Computed values

Task: estimate the DFT (PBE) result for Al5C3N (P63mc).
Answer: direction-averaged hole mass m_h (harmonic mean) 0.905 mₑ

Q: What does DFT (PBE) give for Cu3Ge (P-6m2) (+0.75% biaxial strain in the (0001) plane)?
A: The N(E) within ~0.2 eV of E_F is 0.294 states/eV per atom, the mean magnitude of the group velocity on the Fermi surface is 9.840 10⁵ m/s and the average in-plane stress (tensile positive) is 1.236 GPa.

Task: estimate the DFT (r2SCAN) result for Hg2MgSeTe2 (P3m1).
Answer: elastic stiffness constant C44 11.96 GPa, Voigt-Reuss-Hill Poisson ratio ν_VRH 0.357, polycrystalline longitudinal sound velocity 3.040 km s⁻¹, transverse wave speed c_T in a polycrystalline solid 1.435 km s⁻¹ and θ_D from elastic constants 150.2 K

Q: What does DFT (PBE) give for Y2Sc3N5 (C2/m) (+1.2% shear strain between [001] and [010]) (remark: doubtful: the gap is so narrow that the bands may be crossed or inverted)?
A: The calculated E_g is 0.06 eV.

Task: estimate the DFT (r2SCAN) result for beta-Fe2O5P (I4_1/amd) (at 10 GPa).
Answer: volume strain ε_V -4.967 %

Q: What does DFT (LDA) give for NSiTaZr (R3m)?
A: The N(E) within ~0.2 eV of E_F is 0.408 states/eV per atom and the mean magnitude of the group velocity on the Fermi surface is 4.254 10⁵ m/s.

Task: estimate the PET-OMAD-S (machine-learned potential) result for BiNa6P (P-6m2) (+2.25% biaxial strain in the (0001) plane, other dimensions held).
Answer: E_strain 4.558 meV per atom and average in-plane stress (tensile positive) 1.143 GPa

Task: estimate the HSE06@PBE result for ordered In0.25Ga0.375Al0.375N (Pm) (Pm order with 53% unlike pairs).
Answer: calculated minimum direct energy gap 2.235 eV